Calculated properties

Compound	Symmetry	System	Method	Remark	Result
gas-phase dissociation W(vinyl)Cl5 → WCl5 + C2H3	-	-	B2GP-PLYP-D3(BJ)//ωB97X-D3(BJ)	not checked against measurements	ΔE_diss(0 K) 1.62 eV
SF6 adsorbed on hydroxylated hexagonal La2O3(0001), with 10.0 OH per nm²	-	coverage 0.83 per nm², intact	r²SCAN+rVV10	one of several forms of this termination; the surface is metastable, as it has a lower form; at best metastable, as a reacted form is lower in r2SCAN+rVV10	substrate deformation energy E_def,sub 0.01 eV; adsorbate distortion energy 0.00 eV; E_int between the deformed adsorbate and surface -0.39 eV; nonlocal vdW term of the adsorption energy -0.29 eV
gas-phase reaction W(NH2)⁺ → W + NH2⁺	-	-	ωB97M-V//ωB97X-D3(BJ)	not checked against measurements; includes a large, rough spin-orbit shift; a ground state's spin is unsure	dissociation energy at 0 K 8.10 eV
beta-Ga2O3	C2/m	Nb on Ga's site, on the 4i site with 6 O neighbours at a mean 2.00 Å	DFT-HSE06	a lower state may be missing	0–0 transition energy for hole capture starting from charge state +1 3.03 eV; lattice relaxation energy for hole capture by the +1 charge state 1.04 eV; average vibrational quantum for hole capture by a center of charge +1 75 meV; lower bound on the Huang–Rhys factor S for hole capture in charge state +1 13.8; classical barrier ΔEb for non-radiative hole capture in the +1 charge state 0.95 eV; photoluminescence peak energy for radiative recombination of a valence-band hole with the defect in charge state +1 1.99 eV
Ru(0001)-(2×2) with 0.25 ML of O in hcp sites	-	surface Ru atom (bonded to 9 Ru, and to C of the adsorbate; 1.2 Å below the adsorbate-free surface's top heavy atom) beside intact adsorbed HfCp2Me2, adsorbed at a surface density of 0.99 × 10¹⁴ per cm²	RPBE ΔSCF on r²SCAN+rVV10 geometries	its lab check passed, but had no case like this; at best metastable, as a reacted form is lower	ruthenium 3d5/2 electron binding energy below the Fermi level after calibration against a single experimental peak 279.70 eV; XPS chemical shift of Ru 3d5/2 from the substrate component -0.29 eV
CuAl2	No. 140	freestanding NW (wire axis ∥ [001], D = 1.91 nm), 96 atoms/cell, cell formula Al64Cu32	DFT-r2SCAN	-	density of states at the Fermi level 0.354 states/(eV atom)
zinc blende GaN doped with 25% Yb on the cation sites	-	fully relaxed Ga36Yb12N48 supercell, one special quasi-random structure	DFT (LDA)	not checked against measurements	relative energy with respect to the wurtzite phase 63.6 meV per formula unit
Pt2CuIn	No. 123	-	r²SCAN + Boltzmann transport	this method missed its lab check	electrical resistivity due to phonon scattering at 295 K, current along a 8.86 micro-ohm cm; ρc(295 K), phonon-limited 5.23 micro-ohm cm; average electrical resistivity over crystal directions at 295 K, phonon scattering only 7.19 micro-ohm cm
Mo	No. 229	Nb_Mo at the unstable stacking fault along the 1/2[11-1] slip path on (112)	PBEsol on r²SCAN geometries	not checked against measurements	segregation energy at the site closest to the fault plane (negative = bound) 0.039 eV
gaseous NbFCl	-	name: chlorofluoroniobium	ωB97X-D3(BJ)	-	net Hirshfeld charge on the Nb atom 0.54 e; net Hirshfeld charge on the F atom -0.28 e; net Hirshfeld charge on the Cl atom -0.25 e; Hirshfeld spin population on the Nb atom 2.94; Hirshfeld spin population on the F atom 0.02; Hirshfeld spin population on the Cl atom 0.03
gas-phase dissociative electron attachment e⁻ + PH2(NHtBu) → PH2⁻ + NHtBu	-	-	CCSD(T)//ωB97X-D3(BJ)	not checked against measurements	thermodynamic threshold (T = 0 K) 1.82 eV
ZrO2, tetragonal, S.G. P42/nmc, 3.12% of cation sites occupied by C	-	fully relaxed Zr31CO64 supercell, one special quasi-random structure	DFT-PBEsol	the same calculation in r2SCAN+rVV10 missed its lab check	energy above the polar orthorhombic phase (Pca2_1) 24.0 meV per formula unit